near-interfacial V_O defect containing 2 added H atoms, a-HfO2 on a-In2O3, 5.4 Å into the amorphous HfO2 from interface 1 / HISS (remark: one site in one model; a metastable level in HSE06; the same calculation in HSE06 missed its lab check) / defect level (+1/0) above E_V of a-In2O3: 1.88 eV